{"compound": "Na2PdI6 (sodium palladium iodide)", "space_group": "Fm-3m, #225", "method": "GGA-PBEsol", "remark": "without LO-TO splitting", "highest phonon wavenumber at q = 0 (without LO–TO splitting) [cm⁻¹]": 214}
{"compound": "AlCo6P4 (aluminum cobalt phosphide)", "space_group": "P-6m2, #187", "method": "PET-OMat-S (machine-learned potential)", "remark": "without LO-TO splitting", "highest phonon wavenumber at q = 0 (without LO–TO splitting) [cm⁻¹]": 470}
{"compound": "CuCd intermetallic", "space_group": "Pm-3m, #221", "method": "GGA-PBEsol", "remark": "without LO-TO splitting", "highest phonon wavenumber at q = 0 (without LO–TO splitting) [cm⁻¹]": 172}
{"compound": "SnBiSbSe4", "space_group": "I-4m2, #119", "method": "PET-OMAD-S (machine-learned potential)", "remark": "without LO-TO splitting", "highest phonon wavenumber at q = 0 (without LO–TO splitting) [cm⁻¹]": 137}